{"compound": "Ta₂Nb₃C₅", "space_group": "Immm", "system": "under uniaxial strain of +0.75% in the [100] direction", "method": "GGA-PBEsol", "calculated band gap [eV]": 0.00}
{"compound": "Hf₂TaTiO₈", "space_group": "P4̄m2", "method": "r²SCAN", "calculated band gap [eV]": 0.00}
{"compound": "Ga3AlP3As", "space_group": "Cm", "system": "+2.4% biaxial strain in the (001) plane, other dimensions held", "method": "GGA-PBE", "calculated band gap [eV]": 1.11}
{"compound": "14H-silicon carbide", "space_group": "P3m1", "system": "+3% (0001) biaxial strain", "method": "PBE0@PBE", "calculated band gap [eV]": 3.20, "experiment": "unstrained SiC (6H): band gap = 3.02 eV (below 5 K)"}
{"compound": "TaNbMo6", "space_group": "P4/mmm", "system": "on the lattice of TaNbCo6", "method": "GGA-PBEsol", "calculated band gap [eV]": 0.00}
{"compound": "Ca₂ZrTiO₆", "space_group": "P4/mmm", "method": "GGA-PBEsol", "calculated band gap [eV]": 2.43}
{"compound": "cubic barium titanate", "space_group": "Pm3̄m", "method": "GW (G₀W₀@PBE)", "calculated band gap [eV]": 3.12, "experiment": "band gap = 3.41 eV (thermal gap from high-temperature equilibrium conductivity (above 600 C), conductivity minimum vs PO2)"}
{"compound": "β-tridymite SiO2", "space_group": "P63/mmc", "system": "-3% biaxial strain in the (11-20) plane, other dimensions held", "method": "GGA-PBE", "calculated band gap [eV]": 5.49, "experiment": "unstrained SiO2 (amorphous, fused silica): band gap = 9.0 eV (298 K)"}
{"compound": "CdI2", "system": "sheet", "method": "HSE", "calculated band gap [eV]": 3.49}
{"compound": "umangite (Cu₃Se₂)", "system": "+2% biaxial strain parallel to (001), zero out-of-plane strain", "method": "DFT-LDA", "calculated band gap [eV]": 0.00}
{"compound": "iodine", "space_group": "Fmmm", "method": "PBE+D3(BJ)", "calculated band gap [eV]": 0.00, "experiment": "I (Cmce): band gap = 1.35 eV (electrical and photoconductivity measurements)"}
{"compound": "Sn2HfS6", "space_group": "P-3m1", "system": "-3% biaxial strain in the (0001) plane", "method": "HSE06@PBE", "calculated band gap [eV]": 1.76}